Calculated properties

With rVV10, we obtain for trigonal ordered ZrS0.5Se1.5 (P-3m1, No. 164) a bulk modulus of 36 GPa.
Calculations on rhombohedral KNa2InCl6 (R-3, No. 148) with DFT-PBEsol yield a bulk modulus of 20 GPa.
Calculations on rhombohedral BeHg2Zn2Te5 (R3m, No. 160) with PET-MAD-S 1.6 (machine-learned potential) yield a bulk modulus of 44 GPa.
With PET-MAD-S 1.6 (machine-learned potential), we obtain for monoclinic ordered In0.5Al0.25Ga0.25S (Cm, No. 8) a bulk modulus of 34 GPa.
With DFT-PBEsol, we obtain for cubic Ni2As (Fm-3m, No. 225) a bulk modulus of 172 GPa.
Calculations on monoclinic ordered Rb2PtSTe0.5Se0.5 (Cm, No. 8) with DFT-r2SCAN yield a bulk modulus of 32 GPa.
Calculations on Tl2Ga2AlAs5 (R3m) with PET-OMAD-S (machine-learned potential) yield a bulk modulus of 55 GPa.
With MACE-MPA-0 (machine-learned potential), we obtain for orthorhombic RuRh2 (Immm, No. 71) a bulk modulus of 312 GPa.
Calculations on trigonal RbLiZrF6 (P312, No. 149) with DFT-PBEsol yield a bulk modulus of 24 GPa.
With PET-OMAD-S (machine-learned potential), we obtain for ZrVCu2Ge4 (P4mm) a bulk modulus of 128 GPa.
Calculations on monoclinic SiGe5P6 (Cm, No. 8) with rVV10 yield a bulk modulus of 40 GPa.
Calculations on rhombohedral Sr2AgP (R-3m, No. 166) with DFT-PBEsol yield a bulk modulus of 29 GPa.